Simulation summary

cubic metallic rhodium (Fm-3m, No. 225), substitutional Be on the Rh site at the (111) intrinsic stacking fault / r²SCAN / Bader charge of Be (on the site nearest the fault plane): 1.50 e / distance from Be to its nearest atom (on the site nearest the fault plane): 2.639 Å / Bader charge of Be (far from the fault): 1.50 e / distance from Be to its nearest atom (far from the fault): 2.647 Å / relaxation volume (far from the fault): -3.7 Å³
alpha-quartz SiO2 (P3221), interstitial Na, net spin 1 μB at charge 0 and 0 μB at charge -1, in a metastable form at charge -1 / HISS (remark: one charge is never the lowest (negative U); this method missed its lab check) / transition level above valence band (0/-1): 7.44 eV / transition level below conduction band (0/-1): 1.53 eV
Mo on the Si site at the (112)[1-10] symmetric tilt grain boundary in C11b MoSi2, interface area per antisite atom A = 0.82 nm² / PBEsol (remark: not checked against measurements) / Rice-Wang change in the work of separation per antisite atom (negative if embrittling) (antisite atom at its most stable site on either fracture surface): 0.19 eV
Si0.5Ge0.5(100)-(2×1) with one F per dimer atom, etch step F2(g) → F (on a further Ge) + F (on its neighbour Si and the site's own Ge), with the surface's Si-Ge (the named bond) parted (the first reaction of F2 near the Ge-Si back bond of (*Si)2(*SiF)GeF), at a site where one Si atom starts bonded to Si at 2.35, Ge at 2.39, Ge at 2.40, Ge at 2.40 Å, 1.22 nm² cell / RPBE//r2SCAN+rVV10 (remark: not checked against measurements; one random arrangement of the alloy) / adsorption energy before reaction (negative if bound): 0.18 eV / reaction energy (from the separated reactants to the product): -4.16 eV
a-Ga2O3, O vacancy (charge +1; the missing O was bonded to 3 Ga; nearest metals Ga at 1.7 Å, Ga at 1.9 Å, Ga at 2.0 Å, Ga at 3.1 Å and Ga at 3.4 Å) / HSE06 (remark: not checked against measurements; a learned potential made the glass) / energy relative to the mean of the two neighbouring charge states (positive if this form is never stable): 0.67 eV
B-Ta2O5 (C2/c), Sc on Ta's site, with the pure elements as reservoirs / HSE06 (remark: a hybrid suits this metal reservoir poorly; not checked against measurements) / formation energy with Fermi level in mid gap: 0.93 eV / most stable charge with Fermi level in mid gap: -2 e / formation energy with Fermi level at valence band top (charge 0): 3.35 eV / formation energy with Fermi level at valence band top (charge -2): 5.69 eV
O2 adsorbate on TiN(111) capped with a saturated NH layer in place of the next N layer, undissociated, 1.08 molecules/nm² / RPBE (remark: not checked against measurements; an idealized termination; a bond of the surface opens) / adsorption energy (negative if bound): -1.55 eV
t-phase ZrO2 (P42/nmc) doped with 6.25% Ta (cation-site basis) and 3.12% N (anion-site basis), cell and ions relaxed to zero stress, single Zr30Ta2O62N2 SQS cell / r2SCAN+rVV10 / density: 6.353 g/cm³ / effective polar phonon frequency: 208 cm-1
adsorbed SiH3(NiPr2) on amorphous InGaZnO4 at an OH coverage of 6.9 groups per nm², undissociated, 0.86 molecules/nm² / ωB97M-V//r2SCAN+rVV10 (remark: not checked against measurements; one small patch, and a learned potential made the glass; the surface is metastable, as it has a lower form) / adsorption energy (negative if bound): -0.97 eV
zinc blende Al0.67Sc0.33N doped with 33.3% Ga on the cation sites, cell and ions relaxed to zero stress, single Sc16Al16Ga16N48 SQS cell / PBEsol / lattice constant a: 4.573 Å
single Al atom on unsupported graphene with a six-carbon pore, one hexagon in size, whose 6 pore-edge atoms are substituted by N / r2SCAN+rVV10 (remark: not checked against measurements; the atom falls into the opening, which then holds it; leaving the opening costs more) / barrier to pass through the sheet from where it lands: 0.00 eV
SF6 adsorbed on the clean Mo(110) surface, undissociated, 0.89 molecules/nm² / r2SCAN+rVV10 (remark: at best metastable, as a reacted form is lower in r2SCAN+rVV10) / net Bader charge on the adsorbate: -0.09 e / work function change on adsorption: -0.19 eV
conversion of SiCl* to Cl* + Si* on a δ-Ni2Si(100) slab terminated by its Ni layer (bulk axes b < a < c) / harmonic transition-state theory on optB88-vdW//rev-vdW-DF2 (remark: the same calculation in rev-vdW-DF2 missed its lab check on barriers; the saddle is mainly another motion than the bond's breaking) / log10 of the forward rate constant in s⁻¹ (200 °C): 8.6 / log10 of the forward rate constant in s⁻¹ (300 °C): 9.2 / log10 of the forward rate constant in s⁻¹ (400 °C): 9.7
amorphous oxide with a metal composition of In:Ga:Zn = 2:1:2, O atom (bonded to 2 Ga and 1 Zn; 3.78 Å from the defect) at interstitial H (charge -1; as a hydroxyl; nearest metals Zn at 2.4 Å, Ga at 2.5 Å, Ga at 2.6 Å, In at 2.8 Å and Ga at 2.8 Å) / LAK on r2SCAN geometries (remark: such values missed their lab check; a learned potential made the glass; the structure isn't a minimum in HSE06; it may ionize in a larger cell; metals trap two of the electrons, and in HSE06 such forms are almost never as stable as charge +1; includes a lasting rearrangement of the glass) / quadrupole coupling C_Q of ¹⁷O: 4.75 MHz
tetragonal Sc2Ni2Sn (P4/mbm, No. 127), r2SCAN-relaxed structure / PBEsol + Boltzmann transport with a constant relaxation time (remark: the same calculation in r2SCAN missed its lab check on Hall coefficients for a constant mean free path; the mean Hall coefficient's sign depends on the scattering that is assumed; so anisotropic that a polycrystal's value can lie far from the mean) / ordinary weak-field Hall coefficient at 295 K (negative if electron-like) (field along a): 1.75 ×10⁻¹⁰ m³/C / ordinary weak-field Hall coefficient at 295 K (negative if electron-like) (field along c): -0.930 ×10⁻¹⁰ m³/C / ordinary weak-field Hall coefficient at 295 K (negative if electron-like) (averaged over directions): 0.856 ×10⁻¹⁰ m³/C
gaseous PtCl2(CO)2⁻, doublet, anion of: dicarbonyldichloroplatinum / ωB97X-D3(BJ) / Hirshfeld charge on the Pt atom: 0.23 e / least positive Hirshfeld charge on one Cl atom: -0.47 e / most positive Hirshfeld charge on one Cl atom: -0.42 e / least positive Hirshfeld charge on one carbonyl ligand: -0.27 e / most positive Hirshfeld charge on one carbonyl ligand: -0.07 e / Hirshfeld spin population on the Pt atom: 0.29
CH2NC on the Ru/Si-terminated CsCl-type RuSi(110) surface / rev-vdW-DF2 / shortest bond from adsorbate C to surface Si: 1.85 Å / shortest bond from adsorbate C to surface Ru: 2.04 Å / shortest bond from adsorbate N to surface Ru: 2.12 Å / longest C-N bond length within the adsorbate: 1.35 Å / C-H bond length within the adsorbate: 1.09 Å
Si3N4/Si(001) interface, interstitial H (charge -1; 8.1 Å into the Si from the interface; nearest its centre are H at 0.0 Å, Si at 1.7 Å and Si at 2.4 Å) in a stack / PBEsol on HSE06 geometries (remark: atoms' shifts narrowly missed their lab check; one small model of the interface) / initial-state Si 2p binding-energy shift caused by the defect (one atom 1.7 Å from the defect's centre): -0.42 eV / initial-state Si 2p binding-energy shift caused by the defect (one atom 2.4 Å from the defect's centre): -0.32 eV / initial-state Si 2p binding-energy shift caused by the defect (mean over 2 atoms 2.5 Å from the defect's centre): -0.32 eV / initial-state Si 2p binding-energy shift caused by the defect (mean over 3 atoms 2.6 Å from the defect's centre): -0.44 eV / initial-state Si 2p binding-energy shift caused by the defect (one atom 2.8 Å from the defect's centre): -0.26 eV / initial-state Si 2p binding-energy shift caused by the defect (mean over 2 atoms 2.9 Å from the defect's centre): -0.26 eV
clean Cu(111) surface, reaction [C6H4S]H* + RuO4 → [C6H4S]ORuO2(OH)* at a full inhibitor layer of benzenethiol (bound by PhSH → C6H5S* + ½ H2; 5.4 per nm²), surface cell area 1.48 nm², p = 10 Pa / transition-state theory on optB88-vdW//r2SCAN+rVV10 (remark: not checked against measurements; the adsorbed precursor is ionized, so this holds only at about one per cell; with estimated vibrations) / Arrhenius activation energy of the reaction from the adsorbed state (250 °C): 0.89 eV / log10 of the rate constant of the reaction from the adsorbed state in s⁻¹ (250 °C): 3.0
beta-silicon nitride (P6_3/m, No. 176), Sb_N defect, charge -1, spin 1/2, on the N site with 3 Si at a mean 1.74 Å, about Cs symmetry, nucleus: N with 3 Si at 1.76 to 1.77 Å, 2.36 Å from the atom with the most spin / HSE06 (remark: this charge is never the stable one) / net p spin on the atom (in its PAW sphere): 0.015 electrons
amorphous oxide with a metal composition of In:Ga:Zn = 1:3:6, In atom (neighbours O at 2.06, 2.12, 2.14, 2.14 and 2.19 Å; nearest metal Zn at 3.13 Å; 2.67 Å from the defect) at an O vacancy (charge +2; the missing O was bonded to 2 In, 1 Ga and 1 Zn; nearest metals In at 2.0 Å, Zn at 2.2 Å, Ga at 2.3 Å, In at 2.7 Å and Zn at 3.3 Å) / r²SCAN (remark: such values missed their lab check, which had only other elements; a learned potential made the glass; includes a lasting rearrangement of the glass; the sign means little, as η is near 1) / quadrupole coupling C_Q of ¹¹⁵In: -246 MHz / field-gradient asymmetry η: 0.93
C15 ScIr2 (Fd-3m, No. 227), r2SCAN-relaxed structure / r2SCAN + SOC (remark: the lattice has imaginary phonons at 295 K in one or more functionals) / ballistic conductance per area (across the (001) plane): 0.291 ×10¹⁵ S/m² / ballistic conductance per area (across the (110) plane): 0.287 ×10¹⁵ S/m² / ballistic conductance per area (across the (111) plane): 0.287 ×10¹⁵ S/m²
Pb adatom on a free-standing 1T-PtS2 monolayer with a nearest-neighbour S divacancy across the layer, one vacancy in the top and one in the bottom face, in its adsorbed configuration / r2SCAN+rVV10 / Bader charge of Pb: 0.80 e / Hirshfeld moment of Pb: 0.00 μB / net spin moment: 0 μB / shortest Pb-Pt distance: 2.76 Å
gas-phase protolysis WH2Cp2 + HCOOH → WH(HCOO)Cp2 + H2 / transition-state theory with Eckart tunneling on ωB97M-V//ωB97X-D3(BJ) (remark: this method missed its lab check on rates) / log10 of the rate constant in cm³ molecule⁻¹ s⁻¹ (100 °C, high-pressure limit): -34.8 / log10 of the rate constant in cm³ molecule⁻¹ s⁻¹ (200 °C, high-pressure limit): -30.4 / log10 of the rate constant in cm³ molecule⁻¹ s⁻¹ (300 °C, high-pressure limit): -27.4 / log10 of the rate constant in cm³ molecule⁻¹ s⁻¹ (400 °C, high-pressure limit): -25.3
monoclinic HfO2 (P21/c), Br on O's site, in its lowest form at each charge / HSE06 (remark: the supercell may bias an open shell's anisotropy; not checked against measurements) / lowest principal value of the elastic dipole (positive if it expands the crystal) (charge 0): 5.0 eV / middle principal value of the elastic dipole (positive if it expands the crystal) (charge 0): 11.0 eV / highest principal value of the elastic dipole (positive if it expands the crystal) (charge 0): 27.1 eV
wurtzite ZnO (P63mc), interstitial F, charge -1, no free-carrier scattering, 1e20 defects/cm³, averaged over directions / HSE06 (partly with r2SCAN force constants) + T-matrix and Boltzmann transport (remark: the same calculation in r2SCAN missed its lab check on dopants that give free carriers; the defect's scattering is probably a little low) / lattice thermal conductivity at 300 K (with only the defect's force-constant change, as if it had no mass): 43.3 W/(m K)
zincblende gallium(III) arsenide (F-43m, No. 216), Ti_Ga defect, spin magnetic moments of 1 and 2 μB in charge states 0 and -1, respectively / r2SCAN + one-dimensional multiphonon theory with HSE06 coupling (remark: one charge would lose its carrier to a band; such values missed their lab check badly, and real capture can be far faster) / direct multiphonon capture cross-section at 300 K (electron capture at charge 0): 5.2e-18 cm²
gaseous W(PF3), name: (trifluorophosphine)tungsten / B2GP-PLYP-D3(BJ)//ωB97X-D3(BJ) (remark: not checked against measurements; a ground state's spin is unsure; spin-contaminated) / vertical electron affinity: 1.16 eV / adiabatic electron affinity: 1.72 eV
vacuum-separated ZrO2 (001) slab containing 6 cation planes and constructed from the tetragonal structure (space group P42/nmc), indexed with a = 3.6 Å, b = 3.6 Å, c = 5.2 Å, clean slab biaxially strained by +1.5% / HSE06 on r2SCAN+rVV10 geometries (remark: this method missed its lab check; it may have no barrier to the lower form; only metastable; the k-mesh can miss a band edge) / ionisation energy (from the bulk band edge, mean of both faces): 8.59 eV
cleavage of the Si–Ge bond by aqueous HF2⁻ in the SiH3-GeH3 cluster model of SiGe, 3 additional explicit water molecules, 1 M etchant, associative mechanism / DLPNO-CCSD(T)/CBS//B3LYP-D4 plus ωB97M-V/SMD solvation (remark: this method missed its lab check) / Gibbs energy of the reactant complex relative to the separated reactants (25 °C): 31.1 kJ/mol / Gibbs energy of the first transition state relative to the separated reactants (Si-F forms, 25 °C): 63.4 kJ/mol / Gibbs energy of the first intermediate relative to the separated reactants (adduct, 25 °C): 55.2 kJ/mol / Gibbs energy of the second intermediate relative to the separated reactants (with the bond broken and a new group on the center, 25 °C): 69.4 kJ/mol / Gibbs energy of the third transition state relative to the separated reactants (2 H transfers, 25 °C): 86.4 kJ/mol / Gibbs energy of the product complex relative to the separated reactants (25 °C): -58.6 kJ/mol
zinc blende Al0.67Sc0.33N with P on 8.33% of the anion sites, cell and ions relaxed to zero stress, single Al32Sc16P4N44 SQS cell / HSE06 on r2SCAN+rVV10 geometries (remark: not checked against measurements) / energy relative to the wurtzite phase: 105.8 meV per formula unit
gas-phase ligand exchange between SiH3N(CH3)2 and BCl3 to form SiH2ClN(CH3)2 and BHCl2 / ωB97M-V//ωB97X-D3(BJ) (remark: not checked against measurements) / activation enthalpy at 298 K (from separated reactants, singlet path): 39.5 kJ/mol